{"formula": "InGaZnO4", "case": "recoiling O atom, layered, Ga/Zn-ordered structure, axes b < a < c, bonded to 2 Ga and 2 Zn, 182-atom cell at 0 K, kicked about 3° off [-100], 58° from pointing at a bonded neighbour, on a line that passes 0.5 Å from the Ga atom 3.9 Å ahead, one trajectory after a recoil of 24.8 eV", "xc": "r2SCAN molecular dynamics", "remark": "may be off, as a trajectory didn't conserve energy well", "In–In distance of closest approach in the simulation cell [angstrom]": 3.00, "shortest In-O interatomic distance in the supercell during the trajectory [angstrom]": 1.87, "shortest In-Zn interatomic distance in the supercell during the trajectory [angstrom]": 2.84, "O–O distance of closest approach in the simulation cell [angstrom]": 1.83, "shortest O-Zn interatomic distance in the supercell during the trajectory [angstrom]": 1.67, "Zn–Zn distance of closest approach in the simulation cell [angstrom]": 2.68}
{"formula": "polar orthorhombic Hf0.5Zr0.5O2 (space group 29) with a cation-site Ti fraction of 12.5%", "case": "(001) film at -2% biaxial strain, one quasi-random Hf14Zr14Ti4O64 cell, single domain, axis 1 the long one and 3 along the polarization as counted from fluorite", "xc": "r²SCAN", "remark": "not checked against measurements", "out-of-plane d33,f of a substrate-clamped film [pm/V]": -2.47}
{"formula": "m-zirconium dioxide", "case": "Cl_O–Hf_Zr center, charge 0, spin 1/2, on the O site with 3 Zr at a mean 2.09 Å, about C1 symmetry, nucleus: Zr with 7 O at 2.06 to 2.29 Å, 5.58 Å from the atom with the most spin", "xc": "HSE06", "net spin within the atom's Voronoi cell [electrons]": 0.004, "atomic s spin population ρ_s (PAW sphere) [electrons]": 0.001, "d-projected spin magnetization within the atom's PAW sphere [electrons]": 0.003}
{"formula": "clean monoclinic WO3(001) surface", "case": "etch step *W + *OH + HF(g) → *W-F + H2O(g) (HF turning OH into H2O; once the site has reacted with 1 HF), 1.08 nm² cell", "xc": "RPBE//r2SCAN+rVV10", "remark": "not checked against measurements; the barrier may be largely the molecule's release from another site", "barrier height measured from the adsorbed state [eV]": 0.09, "E_TS relative to the separated reactants [eV]": -0.06, "reverse reaction barrier with the products still adsorbed [eV]": 0.04}
{"formula": "zinc-blende ZnS", "sg": "F-43m", "case": "Ti on Zn's site, net spin 0 μB at charge +2 and 1 μB at charge +1", "xc": "r²SCAN", "remark": "such barriers missed their lab check, and real ones can be far lower", "Marcus-theory energy barrier to electron capture, initial charge +2 [eV]": 2.01, "E_b,p (classical, CC diagram, q = +1 before capture) [eV]": 0.02, "nonradiative hole capture barrier in the Marcus approximation, charge state +1 before capture [eV]": 0.01}
{"formula": "RuTi", "sg": "Pm-3m", "case": "interstitial C, under 1 bar each of CH4 and H2, if no compound forms", "xc": "r²SCAN", "remark": "not checked against measurements", "base-10 logarithm of the solid solubility of carbon at 100 °C in atoms per matrix atom": -27.2, "base-10 logarithm of the solid solubility of carbon at 400 °C in atoms per matrix atom": -12.7, "base-10 logarithm of the solid solubility of carbon at 800 °C in atoms per matrix atom": -5.7}
{"formula": "β-Si3N4(0001) with 6.0 NH2 and 6.0 NH per nm²", "case": "loss peak (mostly the scissor of NH2 bonded to Si) in the infrared difference spectrum (after less before, reacting groups only, field normal to the surface, 20 cm-1 line width) of the step N-H* + SiPh(OMe)3 → N-SiPh(OMe)2* + MeOH, 1.5 nm² cell", "xc": "r2SCAN+rVV10", "remark": "such values missed their lab check in r2SCAN+rVV10; the product may have lower forms", "harm. freq. [cm^-1]": 1534}
{"formula": "a-In-Ga-O (cation ratio In:Ga = 3:1)", "case": "In atom (bonded to 6 O; 3.27 Å from the defect) at an O vacancy holding two H (charge +2; as one H on metal and a hydroxyl; the missing O was bonded to 2 In and 2 Ga; nearest metals Ga at 1.8 Å, In at 2.4 Å, Ga at 2.4 Å, In at 2.4 Å and Ga at 3.4 Å)", "xc": "r²SCAN", "remark": "such values missed their lab check, which had only other elements; a learned potential made the glass", "¹¹⁵In NQCC (C_Q) [MHz]": 261, "electric-field-gradient (EFG) asymmetry η": 0.40}
{"formula": "vacuum-separated Hf0.5Zr0.5O2 (011) slab containing 8 cation planes and constructed from the non-centrosymmetric orthorhombic structure (space group Pca2_1)", "case": "polar axis c, Hf and Zr in alternate planes, with 2 × (F⁻ added on the positive face and O replaced by F on the negative face) per 37 Å² cell", "xc": "HSE06 on r2SCAN+rVV10 geometries", "remark": "not checked against measurements; includes the effect of the field from its faces' net charge; it may have no barrier to the lower form; only metastable", "excess energy normalised to surface area, averaged over both sides, taking the crystal and free HF and H2O at 0 K as zero [J/m²]": 0.678, "E_rel w.r.t. bulk monoclinic P21/c, HF(g) and H2O(g) at 0 K [meV per cation]": 264.8}
{"formula": "adsorbed ClF3 on a bare monoclinic HfO2 (001) surface", "case": "coverage 0.95 per nm², reacted: split into FCl (on O) and 2 × F (on Hf), 2 Cl-F bonds opened", "xc": "HSE06-D3//r2SCAN+rVV10", "remark": "not checked against measurements; the surface is metastable, as it has a lower form", "energy change on reactive adsorption of the gas-phase molecule (negative if exothermic) [eV]": -5.40}
{"formula": "amorphous In-Ga-Zn oxide (In:Ga:Zn = 1:3:6)", "case": "O atom (bonded to 4 Zn; 3.44 Å from the defect) at an O vacancy (charge 0; the missing O was bonded to 1 Ga and 3 Zn; nearest metals Ga at 1.6 Å, Zn at 1.7 Å, Zn at 1.8 Å, Zn at 2.7 Å and Zn at 3.0 Å)", "xc": "r²SCAN", "remark": "such values missed their lab check; a learned potential made the glass", "¹⁷O NMR quadrupolar coupling parameter C_Q [MHz]": -1.36, "electric-field-gradient (EFG) asymmetry η": 0.54}
{"formula": "a-Ga-Zn-O (cation ratio Ga:Zn = 1:1)", "case": "H atom (of a hydroxyl; nearest O at 0.976 and 2.14 Å; its O has Zn at 1.92 Å (which has 4 O), Zn at 2.11 Å (4 O), Zn at 2.21 Å (4 O)) at interstitial H (charge +1; as a hydroxyl; nearest metals Zn at 2.4 Å, Zn at 2.4 Å, Zn at 2.4 Å, Zn at 2.7 Å and Ga at 2.7 Å)", "xc": "LAK on r2SCAN geometries", "remark": "such values missed their lab check, which had only other elements; a learned potential made the glass", "²H C_Q [MHz]": 0.266, "electric-field-gradient (EFG) asymmetry η": 0.06}
{"formula": "a-In-Zn-O (cation ratio In:Zn = 1:2)", "case": "O atom (bonded to 2 In and 1 Zn; to 3 In and 1 Zn without the defect; 3.18 Å from the defect) at interstitial H (charge -1; as a hydroxyl; nearest metals Zn at 2.4 Å, Zn at 2.5 Å, In at 2.9 Å, Zn at 3.0 Å and In at 3.1 Å)", "xc": "HSE06 on r2SCAN geometries", "remark": "such values missed their lab check; a learned potential made the glass; it may ionize in a larger cell; metals trap two of the electrons, and in HSE06 such forms are almost never as stable as charge +1; includes a lasting rearrangement of the glass", "¹⁷O NMR quadrupolar coupling parameter C_Q [MHz]": 2.71}
{"formula": "clean copper (110) surface", "case": "ordered monolayer of the amine C8H19N (R-NH2 → RNH2*, R = octyl), 4.46 molecules per nm², 2 per cell", "xc": "rev-vdW-DF2", "remark": "this kind of calculation missed its lab check; such changes were mostly too negative; a thicker slab binds a little more weakly", "change in work function after coating (Δφ) [eV]": -2.56}
{"formula": "rutile (titania)", "case": "Os_Ti, charge -1, spin 1/2, about C2h symmetry, nucleus: Os with 6 O at 2.00 to 2.06 Å, part of the defect and with the most spin", "xc": "r2SCAN on HSE06 geometries", "remark": "transition-metal guests' couplings missed their lab check; the orbital term is left out, and may be large; the isotropic part lacks core polarization; in a test radical the isotropic part was over 25% off the all-electron value", "dipolar hyperfine coupling constant T of ¹⁸⁹Os (A_∥ = A_iso + 2T) [MHz]": -64.8}
{"formula": "product complex of the gas-phase ligand exchange Mo((CH3)3CN)2Cl2 + AlH3 → MoH((CH3)3CN)2Cl + AlH2Cl", "case": "singlet", "xc": "ωB97X-D3(BJ)", "aluminum–chlorine distance for the bond that the reaction forms [angstrom]": 2.13, "Mayer bond order of the new Al–Cl bond made by the reaction": 1.08}
{"formula": "perovskite SrZrO3 with 1 Zr replaced by Ga and 1 O by F in a supercell of 8 formula units", "case": "lowest arrangement found, stress-free, space group P1, pseudocubic axes a ≤ b ≤ c", "xc": "PBEsol on r2SCAN+rVV10 geometries", "remark": "not checked against measurements", "mean Born effective charge Z*_aa of Ga [e]": 3.96, "mean Born effective charge Z*_bb of Ga [e]": 4.00, "mean Born effective charge Z*_cc of Ga [e]": 3.28, "mean Born effective charge Z*_aa of O [e]": -2.76, "mean Born effective charge Z*_bb of O [e]": -2.76, "mean Born effective charge Z*_cc of O [e]": -2.64}
{"formula": "PtAl2 (platinum dialuminide)", "sg": "Fm-3m, no. 225", "case": "suspended 0.82 nm diameter [100]-oriented nanowire, 18 atoms per repeat, as Al12Pt6", "xc": "RPBE on rescaled r2SCAN geometries", "remark": "this method missed its lab check on elements' work functions", "work function [eV]": 4.17}
{"formula": "h-boron nitride", "sg": "P63/mmc, no. 194", "case": "Mg_B–H_i center, at the measured lattice, charge +1, spin 1/2, about C1 symmetry, nucleus: N with 3 B at 1.44 to 1.46 Å, 2.42 Å from the atom with the most spin", "xc": "r2SCAN on HSE06 geometries", "remark": "in a test radical the isotropic part was over 25% off the all-electron value", "a_iso(¹⁴N) [MHz]": 7.91, "dipolar hyperfine coupling T of ¹⁴N (A∥ = A_iso + 2T) [MHz]": 2.84}
{"formula": "gas-phase ligand exchange Mo((CH3)3CN)2Cl2 + SiH3N(CH3)2 → Mo((CH3)3CN)2(N(CH3)2)Cl + SiH3Cl", "xc": "r2SCAN-D4//ωB97X-D3(BJ)", "remark": "not checked against measurements", "heat of reaction ΔH at 298 K [kJ/mol]": 2.4}
{"formula": "amorphous In-Ga-Zn-O (In:Ga:Zn = 1:2:1)", "case": "18 Zn atoms, defect-free, quenched sample 8", "xc": "r2SCAN with semicore states", "remark": "such values missed their lab check; a learned potential made the glass", "mean absolute ⁶⁷Zn quadrupolar coupling constant C_Q over all sites [MHz]": 27.6, "average magnitude of C_Q(⁶⁷Zn) for the 14 Zn atoms bonded to 4 O [MHz]": 27.1, "average magnitude of C_Q(⁶⁷Zn) for the 3 Zn atoms bonded to 5 O [MHz]": 20.4}
{"formula": "Si52N56H16 model of Si-rich a-SiN:H with 13% hydrogen content", "case": "reaction Si-H + HCl → Si-Cl + H2 of one molecule with one Si-H bond, at one 1.48 Å bond picked as typical, with the attacked Si bonded to 1 H, 2 N and 1 Si, and the leaving H to 1 Si", "xc": "r2SCAN+rVV10", "remark": "not checked against measurements; the glass is a bond-switching model", "energy of the pre-reaction complex relative to the gas-phase molecule and the bare glass [eV]": 0.45}
{"formula": "cubic diamond (carbon)", "case": "Ge_C–S_C center, charge -1, spin 1/2, about Cs symmetry, nucleus: Ge with 3 C at 1.77 to 1.78 Å and 1 S at 1.98 Å, part of the defect, 2.71 Å from the atom with the most spin", "xc": "HSE06", "⁷³Ge NQCC (eQV_zz/h) [MHz]": -13.1, "EFG asymmetry (V_xx − V_yy)/V_zz": 0.56, "net spin within the atom's Voronoi cell [electrons]": 0.007, "atomic s spin population ρ_s (PAW sphere) [electrons]": 0.004, "site-projected net spin of p character (PAW sphere) [electrons]": -0.001, "d-projected spin magnetization within the atom's PAW sphere [electrons]": 0.003}
{"formula": "diamond cubic silicon", "case": "Na_i, charge +1, Td symmetry, local vibrational mode: the only one, mostly of atoms other than the defect's Na, 3-fold degenerate", "xc": "PBEsol at r2SCAN's lattice", "remark": "may depend on the cell's size and k-points", "harm. freq. [cm^-1]": 517}